Calculated properties

compound, symmetry, system, functional, remark, ²⁷Al isotropic hyperfine coupling constant [MHz], b(²⁷Al) = (A∥ − A_iso)/2 [MHz]
θ-Al2O3, C2/m, "complex formed by a missing Al atom and a missing O atom, charge -2, spin 1/2, on the Al site with 4 O at a mean 1.77 Å and the O site with 3 Al at a mean 1.83 Å, about Cs symmetry, nucleus: Al with 5 O at 1.85 to 1.99 Å, with the most spin, mean of 2 alike", PBEsol on HSE06 geometries, the isotropic part lacks core polarization, 323, 17.7
wurtzite AlN, -, "N self-interstitial, charge 0, spin 1/2, about Cs symmetry, nucleus: Al with 4 N at 1.87 to 1.90 Å, 4.44 Å from the atom with the most spin, mean of 2 alike", DD-PBE0 on HSE06 geometries, the isotropic part lacks core polarization, 4.10, 0.64